Calculated properties

Q: What does r2SCAN meta-GGA give for ordered CrTiHf0.5Zr0.5N3 (C2, monoclinic) (remark: doubtful: it includes the strain energy of another functional's geometry)?
A: The formation energy referenced to the Imm2 phases of CrTiZrN3 and CrTiHfN3 is -0.005 meV/atom.